Calculated properties

| Compound | Symmetry | Case | Method | Remark | Isotropic ²⁹Si hyperfine coupling a [MHz] | Axial ²⁹Si hyperfine coupling b (A∥ = a + 2b) [MHz] |
|---|---|---|---|---|---|---|
| 4H-silicon carbide | P6₃mc | complex of a S-on-C substitution and an O interstitial, 4H polytype, charge +1, spin 1/2, on the quasi-cubic site of C, about C1 symmetry, nucleus: Si with 4 C at 1.80 to 1.89 Å, 1.8 Å from the atom with the most spin | r²SCAN on HSE06 geometries | this charge is never the stable one; the isotropic part lacks core polarization | 29.9 | -1.78 |
| diamond cubic silicon | Fd-3m | complex of substitutional Sn and substitutional Te, charge +1, spin 1/2, about C3v symmetry, nucleus: Si with 3 Si at 2.33 to 2.34 Å and 1 Te at 2.63 Å, with the most spin, mean of 3 alike | DD-PBE0 on HSE06 geometries | probably depends on the cell's size; the isotropic part lacks core polarization | -9.67 | -9.78 |